DFT results

an O vacancy near the interface of SiO2 on Si3N4, 2.6 Å into the amorphous SiO2 from interface 2, at a site bonded to 2 Si by r²SCAN (remark: one site in one model; a metastable level in HSE06; not converged with the cell's size; the same calculation in HSE06 missed its lab check) → (+2/+1) charge transition level above the a-Si$_3$N$_4$ VBM 0.50 eV